First-principles data

Au substituted at the W position in non-crystalline Ta40W35Si25 (averaged over the different sites) was studied in RPBE on r²SCAN geometries (remark: not checked against measurements; a learned potential made the glass; only 1 site gave a value; sites were chosen for an easy hop of the host's atom), where its impurity–vacancy binding energy with a neighboring V_W (positive values mean attraction) equals 0.25 eV, its activation barrier for a jump into an adjacent vacant W site equals 2.02 eV and its Q − Q_self for the vacancy hop, with W as the self-diffusing atom (barrier difference less binding) equals -0.82 eV.

Ge substituted at the W position in non-crystalline W36Si14N50 (averaged over the different sites) was studied in r²SCAN (remark: not checked against measurements; a learned potential made the glass; only 1 site gave a value; sites were chosen for an easy hop of the host's atom), where its impurity–vacancy binding energy with a neighboring V_W (positive values mean attraction) equals 0.65 eV.

Li on W's site in amorphous WSi2 (mean over sites) was studied in PBEsol on r²SCAN geometries (remark: not checked against measurements; a learned potential made the glass; some hops don't start from their lowest state; sites were chosen for an easy hop of the host's atom), where its impurity–vacancy binding energy with a neighboring V_W (positive values mean attraction) equals 0.13 eV, its activation barrier for a jump into an adjacent vacant W site equals 0.66 eV and its Q − Q_self for the vacancy hop, with W as the self-diffusing atom (barrier difference less binding) equals -2.00 eV.

Within PBEsol on r²SCAN geometries, Rh on W's site in amorphous W2N (mean over sites) (remark: not checked against measurements; a learned potential made the glass; sites were chosen for an easy hop of the host's atom) is found to have an impurity–vacancy binding energy with a neighboring V_W (positive values mean attraction) of 0.01 eV.

Mg on W's site in amorphous Ru46W28N26 (mean over sites) was studied in PBEsol on r²SCAN geometries (remark: not checked against measurements; a learned potential made the glass; only 2 sites gave a value; sites were chosen for an easy hop of the host's atom), where its impurity–vacancy binding energy with a neighboring V_W (positive values mean attraction) equals -0.26 eV, its activation barrier for a jump into an adjacent vacant W site equals 0.25 eV and its Q − Q_self for the vacancy hop, with W as the self-diffusing atom (barrier difference less binding) equals -0.78 eV.

Within RPBE on r²SCAN geometries, Pt substituted at the W position in non-crystalline Ta40W35Si25 (averaged over the different sites) (remark: not checked against measurements; a learned potential made the glass; only 1 site gave a value; sites were chosen for an easy hop of the host's atom) is found to have an impurity–vacancy binding energy with a neighboring V_W (positive values mean attraction) of 0.28 eV, an activation barrier for a jump into an adjacent vacant W site of 2.29 eV and a Q − Q_self for the vacancy hop, with W as the self-diffusing atom (barrier difference less binding) of -0.57 eV.

Within PBEsol on r²SCAN geometries, Re substituted at the W position in non-crystalline Ru46W28N26 (averaged over the different sites) (remark: not checked against measurements; a learned potential made the glass; only 2 sites gave a value; sites were chosen for an easy hop of the host's atom) is found to have an impurity–vacancy binding energy with a neighboring V_W (positive values mean attraction) of 0.21 eV, an activation barrier for a jump into an adjacent vacant W site of 1.43 eV and a Q − Q_self for the vacancy hop, with W as the self-diffusing atom (barrier difference less binding) of -0.07 eV.